| crystal | symmetry | method | mean atoms-in-molecules (AIM) charge on K [e] | mean atoms-in-molecules (AIM) charge on Fe [e] | mean atoms-in-molecules (AIM) charge on F [e] |
|---|---|---|---|---|---|
| K2FeF5 | Pnma | r²SCAN+U | 0.90 | 2.11 | -0.78 |